DFT results

tetragonal Zn3Al2Sn3N8 (P-4, tetragonal), germanium-on-aluminum substitution (site 2 of 2), substitution level 1/4 by r2SCAN -> substitution energy 2.97 eV
triclinic La6BiSb3Te2 (P-1, triclinic), neutral vacancy on the lanthanum sublattice (next to 3 Sb and 3 Te), 36 atoms/cell by r2SCAN -> average outward displacement of the defect's nearest neighbors 0.039 angstrom, maximum host-atom displacement 0.060 angstrom
orthorhombic NaCa2TlI6 (Amm2, orthorhombic) by PBEsol -> calculated widest gap in the density of states around E_F 3.122 eV, calculated gap between the highest occupied and lowest unoccupied levels 3.122 eV
hexagonal Zr3FeAl3Si2 (P-62m, hexagonal) by PET-OMat-S (machine-learned potential) -> volume 16.6 Å3/atom
RhNiP (P31m), Se substituting for P (3-fold site), 1 in 9 by PBEsol -> average DOS within approximately ±0.4 eV of the Fermi level 0.427 states/eV per atom
TiPSe, (001) film, about 12 Å thick (on the ordered crystal's own axes), with Te for the outermost Se by LDA (VWN) -> calculated band-gap energy 0.00 eV
rhombohedral CsClF6 (R-3, rhombohedral) by HSE06 -> calculated band-gap energy 4.81 eV
hexagonal Ca5Mg (P-6m2, hexagonal), aluminum-on-magnesium substitution, substitution level 1/4 by PBEsol -> substitution energy -0.23 eV
tetragonal AgSO4 (I-4, tetragonal), selenium-on-oxygen substitution, substitution level 1/16 by SevenNet-l3i5 (machine-learned potential) -> substitution energy 1.42 eV
orthorhombic HfZrAs2S2 (Imm2, orthorhombic) by HISS -> calculated band-gap energy 0.00 eV
orthorhombic Ta6MnFeIr8 (Immm, orthorhombic) by PBEsol -> magnetic moment per atom 0.11 μB/atom
TaPd3 (Pmmn), (001) surface, 9.7 Å film by r2SCAN -> mean distance to the closest neighbouring atom 2.685 angstrom, z_max − z_min of the slab's atomic positions 7.995 angstrom, minimum atomic pair distance r_min 2.663 angstrom
orthorhombic Ni6InPdSn3Sb (Pmm2, orthorhombic) by r2SCAN -> B_0 131 GPa
hexagonal MgPtSn (P-62m, hexagonal) by PBEsol -> volume 18.9 Å3/atom
hexagonal PtAg5 (P-62m, hexagonal) by HSE06 (remark: doubtful: it includes the strain energy of another functional's geometry) -> ΔH_f -0.01 eV per atom
Ba2NiB2O6 (C2/m) by SevenNet-l3i5 (machine-learned potential) (remark: without LO-TO splitting) -> highest Γ-point phonon frequency 1152 cm^-1